* Cu4ZnGa4Al3 (P-43m, #215): r2SCAN, from the optical spectrum conduction-electron plasma energy 7.93 eV
* Mg2CuGa4 (P4/mmm, #123): r2SCAN, from the optical spectrum conduction-electron plasma energy 7.77 eV
* Zr3BeAlC4 (R3m, #160): r2SCAN+rVV10, from the optical spectrum conduction-electron plasma energy 4.01 eV
* Li4In11Sb (I4/mmm): r2SCAN+rVV10, from the optical spectrum conduction-electron plasma energy 6.39 eV
* Ag3In8Ga (P422, #89): r2SCAN, from the optical spectrum conduction-electron plasma energy 6.76 eV
* CrB-type NbB (Cmcm): r2SCAN, from the optical spectrum conduction-electron plasma energy 4.88 eV
* YSc2O4 (Cmcm): r2SCAN, from the optical spectrum conduction-electron plasma energy 2.85 eV
* Ta5N6 (P63/mcm, #193): r2SCAN, from the optical spectrum conduction-electron plasma energy 3.06 eV